First-principles data

bimolecular oxidative-addition reaction between PtCl2(CO)2(g) and CH3OH(g) producing PtH(CH3O)Cl2(CO)2(g) / ωB97X-D3(BJ) / Hirshfeld stockholder charge of the first reactant's platinum atom 0.33 e / R_O–H (reacting bond in reactant 2) 0.96 Å / O-H Mayer BO (reacting bond, reactant 2) 0.98 / Hirshfeld partial charge on the O atom of the second reactant -0.26 e
the gas-phase oxidative addition PtCl2(CO) + CH3OH → PtH(CH3O)Cl2(CO) / ωB97X-D3(BJ) / Hirshfeld stockholder charge of the first reactant's platinum atom 0.41 e / R_O–H (reacting bond in reactant 2) 0.96 Å / O-H Mayer BO (reacting bond, reactant 2) 0.98 / Hirshfeld partial charge on the O atom of the second reactant -0.26 e